Compound  Symmetry  Case  Method  Surface energy per unit area [J/m^2]
orthorhombic Ca$_{3}$GdTe$_{4}$  Pmmm  (0 0 1) surface  r2SCAN  0.5
hexagonal magnesium hydroxide chloride  P6$_{3}$mc  (10$\bar{1}$0) surface  r²SCAN+rVV10  0.5
monoclinic GaPrTe$_{2}$  P2$_{1}$/m  (1 1 $\bar{2}$) surface  r²SCAN+rVV10  0.6
rock-salt yttrium mononitride  -  (1 0 0) surface  r2SCAN  1.1
CuHgInTe3  Cm  (51-2) surface  r2SCAN  0.3
Nd2Co2In  P4/mbm  (210) surface  r2SCAN  1.1
LaMn2Ni3  P6/mmm  (30-31) surface  r2SCAN  1.6
monoclinic GePt$_{5}$  C2/m  (1 1 0) surface  r2SCAN  1.5
tetragonal Rh$_{4}$SbZn$_{3}$  I4/mmm  (1 1 4) surface  r2SCAN  1.6
orthorhombic AlO$_{5}$Ti$_{2}$  Cmcm  (1 0 0) surface  r2SCAN  1.1
AgCuZrTe3  C2/m  (10-1) surface  r²SCAN+rVV10  0.4
β-Nb2C  P-31m  (21-31) surface  r2SCAN  3.0
hexagonal NTi$_{2}$Zr  P6$_{3}$/mmc  (10$\bar{1}$2) surface  r2SCAN  1.9
monoclinic F$_{5}$Hg$_{2}$Si  Cm  (1 0 0) surface  r²SCAN+rVV10  0.4
L10 CoPt  P4/mmm  (101) surface  r2SCAN  1.8
tetragonal GdO$_{4}$V$_{2}$  I4$_{1}$/amd  (2 1 3) surface  r2SCAN  1.5